{"formula": "aqueous [AuCl(H2O)3]²⁺", "case": "square planar, singlet", "xc": "B3LYP-D4/C-PCM with 12 explicit outer waters", "⟨d(Au–Cl)⟩ [Å]": 2.288, "average Au–Ow bond distance [Å]": 2.021, "total number of HBs donated to the outer solvating waters": 6, "no. of H-bonds accepted from outer H₂O": 1}